DFT results

BaAgCu2F8 (I-4) | r2SCAN meta-GGA | computed band gap 0.00 eV
NbFeRhIr (I-4m2, no. 119) | r2SCAN meta-GGA | computed band gap 0.00 eV